At the DFT (r2SCAN) level, Ti on Y's site in cubic Y2O3 [Ia-3] (on the Y site with 6 O neighbours at a mean 2.28 Å, net spin 1 μB at charge 0 and 2 μB at charge -1) (remark: the host also self-traps holes; such values missed their lab check) shows an emission FWHM at 0 K for hole capture in charge state -1 of 0.60 eV. According to HISS, a pair made of a Nb dopant on a Hf site and H at an interstitial site in monoclinic hafnium oxide (spin-polarized, total moment 0 μB at charge state 0 and 1 μB at charge state -1) (remark: such values missed their lab check) has a luminescence band width at 0 K for capture of an electron by the defect with charge 0 of 0.56 eV.